First-principles data

Compound & System & Functional & Remark & 0 K thermochemical limit for the reaction [eV] \\
\hline
SiCl(OH)$_{2}$⁺ + OH⁻ channel in the electron-impact ion-pair dissociation of gas-phase SiCl(OH)$_{3}$ & - & CCSD(T)//ωB97X-D3(BJ) & not checked against measurements & 11.16 \\
reaction W(CO)$_{5}$(N$_{2}$)(g) + e⁻ → W(CO)$_{4}$(N$_{2}$)⁻(g) + CO⁺(g) + e⁻ & - & PBE0-D3(BJ)//ωB97X-D3(BJ) & not checked against measurements & 13.86 \\
gas-phase dissociative electron attachment e⁻ + Si(SiMe3)F2 → SiF2⁻ + SiMe3 & - & ωB97M-V//ωB97X-D3(BJ) & not checked against measurements & 1.07 \\
gas-phase dissociative electron attachment e⁻ + ZnH(NEt2) → ZnH + NEt2⁻ & - & ωB97M-V//ωB97X-D3(BJ) & not checked against measurements & 2.38 \\
the gas-phase dissociative electron attachment e⁻ + Pb(OH) → Pb + OH⁻ & - & B2GP-PLYP-D3(BJ)//ωB97X-D3(BJ) & not checked against measurements; an atom's spin-orbit lowering may be too small & 1.13 \\
gas-phase dissociative ionization e⁻ + Rh(OMe) → Rh⁺ + OCH3 + 2 e⁻ & - & ωB97M-V//ωB97X-D3(BJ) & not checked against measurements; an atom's spin-orbit lowering may be too small & 9.78 \\
gas-phase dissociative electron attachment e⁻ + SiH3(OiPr) → SiH3 + OiPr⁻ & - & r2SCAN-D4//ωB97X-D3(BJ) & not checked against measurements & 2.74 \\
gas-phase electron-impact dissociative ionization e + As$_{2}$H$_{4}$ → AsH$_{2}$⁺ + AsH$_{2}$ + 2e & parent molecule: diarsane & CCSD(T)//ωB97X-D3(BJ) & - & 11.32 \\
gas-phase dissociative electron attachment e⁻ + ZrMeF3 → ZrMeF2 + F⁻ & - & PBE0-D3(BJ)//ωB97X-D3(BJ) & not checked against measurements & 3.49 \\
electron-induced loss of a singly charged chlorine cation from gas-phase ZnCl(OSiH$_{3}$) leaving neutral Zn(OSiH$_{3}$) and 2 free electrons & - & ωB97M-V//ωB97X-D3(BJ) & not checked against measurements & 17.46 \\
gas-phase dissociative ionization e⁻ + SiMeI3 → SiMeI2 + I⁺ + 2 e⁻ & - & CCSD(T)//ωB97X-D3(BJ) & not checked against measurements & 13.25 \\
dissociative electron attachment to gas-phase AsCl$_{2}$Br yielding Br⁻ and AsCl$_{2}$ & - & r2SCAN-D4//ωB97X-D3(BJ) & not checked against measurements & -0.69 \\
gas-phase ion-pair formation e⁻ + Ti(NH2)(NMe2) → Ti(NH2)⁺ + NMe2⁻ + e⁻ & - & B2GP-PLYP-D3(BJ)//ωB97X-D3(BJ) & not checked against measurements; a structure keeps a stray imaginary mode & 9.37 \\
the gas-phase dissociative ionization e⁻ + MoCp2Cl2 → MoCpCl2⁺ + Cp + 2 e⁻ & - & B2GP-PLYP-D3(BJ)//ωB97X-D3(BJ) & not checked against measurements & 10.24 \\
reaction ZrF(OH)(g) + e⁻ → ZrF⁺(g) + OH(g) + 2e⁻ & - & B2GP-PLYP-D3(BJ)//ωB97X-D3(BJ) & not checked against measurements; a ground state's spin is unsure & 12.24 \\
dipolar dissociation (DD) channel e⁻ + SeO$_{2}$(OH)$_{2}$ → O⁻ + [SeO(OH)$_{2}$]⁺ + e⁻ (gas phase) & - & B2GP-PLYP-D3(BJ)//ωB97X-D3(BJ) & not checked against measurements & 11.66 \\
gas-phase dissociative electron attachment e⁻ + styrene → C8H7 (SMILES [CH]=Cc1ccccc1) + H⁻ & - & CCSD(T)//ωB97X-D3(BJ) & not checked against measurements & 4.00 \\
SiH$_{2}$F⁻ formation by electron attachment to gas-phase SiH$_{2}$FI with loss of a neutral iodine atom & - & r2SCAN-D4//ωB97X-D3(BJ) & not checked against measurements & 1.90 \\
electron-induced breakup of a free MnOBr$_{2}$ molecule into structurally rearranged MnOBr⁺, a neutral bromine atom and 2 outgoing electrons & - & PBE0-D3(BJ)//ωB97X-D3(BJ) & not checked against measurements & 11.82 \\
gas-phase ion-pair formation e⁻ + SiH2(NMe2) → SiH(NMe2)⁺ + H⁻ + e⁻ & - & r2SCAN-D4//ωB97X-D3(BJ) & not checked against measurements & 9.48 \\
gas-phase dissociative electron attachment e⁻ + ReO(NMe2) → Re(NMe2)⁻ + O & - & ωB97M-V//ωB97X-D3(BJ) & not checked against measurements & 6.10 \\
the gas-phase dissociative ionization e⁻ + InF2(NH2) → InF(NH2)⁺ + F + 2 e⁻ & - & r2SCAN-D4//ωB97X-D3(BJ) & not checked against measurements & 12.37 \\
gas-phase dissociative electron attachment e⁻ + SeMe(SiH3) → SeMe⁻ + SiH3 & - & CCSD(T)//ωB97X-D3(BJ) & not checked against measurements & 1.38 \\
gas-phase dissociative electron attachment e⁻ + Co(allyl)(CO)2 → Co(CO)2 + allyl⁻ & - & PBE0-D3(BJ)//ωB97X-D3(BJ) & not checked against measurements & 2.04 \\
gas-phase dissociative electron attachment e⁻ + AlCl2(OtBu) → AlCl2 + OtBu⁻ & - & r2SCAN-D4//ωB97X-D3(BJ) & not checked against measurements & 2.95 \\
electron-induced loss of a singly charged iodine cation from gas-phase RhI$_{2}$ leaving neutral RhI and 2 free electrons & - & CCSD(T)//ωB97X-D3(BJ) & not checked against measurements; includes a large, rough spin-orbit shift; a ground state's spin is unsure & 12.24 \\
ZrFCl⁺ formation from gas-phase ZrF$_{2}$Cl (e⁻ + ZrF$_{2}$Cl → ZrFCl⁺ + F + 2e⁻) & - & PBE0-D3(BJ)//ωB97X-D3(BJ) & not checked against measurements & 13.96 \\
the gas-phase ion-pair formation e⁻ + ReO3Br → ReO2Br⁺ + O⁻ + e⁻ & - & r2SCAN-D4//ωB97X-D3(BJ) & not checked against measurements & 14.27 \\
dissociative electron attachment to gas-phase ReO$_{3}$H yielding H⁻ and ReO$_{3}$ & - & B2GP-PLYP-D3(BJ)//ωB97X-D3(BJ) & not checked against measurements & 2.97 \\
gas-phase dissociative ionization e⁻ + V(iPr)Cl3 → V(iPr)Cl2⁺ + Cl + 2 e⁻ & - & B2GP-PLYP-D3(BJ)//ωB97X-D3(BJ) & not checked against measurements; spin-contaminated & 11.38 \\
gas-phase dissociative electron attachment e⁻ + GaMe2Br → GaMe2 + Br⁻ & - & ωB97M-V//ωB97X-D3(BJ) & not checked against measurements & 0.82 \\
gas-phase ion-pair formation e⁻ + ZnMe(StBu) → ZnMe⁺ + StBu⁻ + e⁻ & - & B2GP-PLYP-D3(BJ)//ωB97X-D3(BJ) & not checked against measurements & 8.73 \\